interstitial O in the subsurface of Sc-terminated ScSi(010), axes c < a < b, the most weakly bound atom of an adsorbed layer of 5.2 O atoms/nm² (3 per cell), with the others left on the surface, most stable site up to 2.15 Å deep by rev-vdW-DF2 -> height of O above the clean surface's top atoms -0.42 Å, distance from O to the nearest Si 1.70 Å, distance from O to the nearest Sc 2.03 Å, distance from O to the nearest other O of the layer 2.51 Å, Bader charge of O -1.50 e